DFT-HSE06 gives a defect pair of a H interstitial and substitutional Sn (Hᵢ–Sn_Si) in Si (charge 0, spin 1/2, about C3v symmetry, nucleus: Si with 4 Si at 2.35 to 2.36 Å, 6.02 Å from the atom with the most spin, mean of 3 alike) (remark: this charge is never the stable one; sensitive to the k-mesh; rough, as it's sensitive to the k-mesh; the isotropic part lacks core polarization) a principal ²⁹Si hyperfine value (smallest in size) of -5.22 MHz, a principal ²⁹Si hyperfine value (middle in size) of -5.64 MHz and a principal ²⁹Si hyperfine value (largest in size) of -10.1 MHz. DFT-HSE06 predicts that a Cr dopant on a Si site (CrSi) in 4H-SiC (4H polytype, charge +1, spin 1/2, on the hexagonal site of Si, about C1 symmetry, nucleus: Si with 4 C at 1.88 to 1.90 Å, 3.1 Å from the atom with the most spin, mean of 2 alike) (remark: the isotropic part lacks core polarization) has a principal ²⁹Si hyperfine value (smallest in size) of -25.6 MHz, a principal ²⁹Si hyperfine value (middle in size) of -26.2 MHz and a principal ²⁹Si hyperfine value (largest in size) of -32.2 MHz.